Task: estimate the LDA result for monoclinic Al2Ga2N3As (Cm).
Answer: cell volume per atom 13.1 Å3/atom

Q: What does r²SCAN give for tetragonal LaPdAgGa2 (I-4m2)?
A: The formation enthalpy is -0.62 eV/atom.

Task: estimate the MACE-MPA-0 (machine-learned potential) result for Sc3Pd2Ni (P4/mmm) (-1% uniaxial strain along [110]).
Answer: frequency of the lowest Γ-point optical mode (negative values denote imaginary frequencies) 72.96 cm-1

Task: estimate the PBEsol result for tetragonal LaAgMgCd4 (P4/mmm).
Answer: frequency of the lowest Γ-point optical mode (negative values denote imaginary frequencies) 23.73 cm-1

Task: estimate the r²SCAN result for Be4SeTe3 (P-4m2) (at 4 GPa).
Answer: calculated minimum direct energy gap 2.158 eV

Q: What does LDA give for rhombohedral ZnIrF6 (R-3)?
A: The density of states within about 0.2 eV of the Fermi energy is 0.849 states/eV per atom, the spin polarization P close to the Fermi level is -94.61 % and the largest local spin magnetic moment μ_spin is 0.476 Bohr magnetons.

Q: What does rVV10 give for trigonal AlPSiS (P3m1)?
A: The c13 is 13.65 GPa, the c33 is 35.82 GPa, the c44 is 8.34 GPa and the Poisson's ratio νH in the Hill approximation is 0.257.

Q: What does PET-OMat-S (machine-learned potential) give for orthorhombic Sc2Ni2Si (Immm)?
A: The polycrystalline shear modulus in the Voigt-Reuss-Hill approximation is 44.74 GPa, the isotropic Young's modulus in the Voigt–Reuss–Hill (VRH) scheme is 119.2 GPa, the Poisson's ratio νH in the Hill approximation is 0.332, the longitudinal wave velocity of the polycrystalline aggregate is 5.933 km s⁻¹, the vt (polycrystal) is 2.979 km s⁻¹ and the elastic Debye temperature θD is 398.9 K.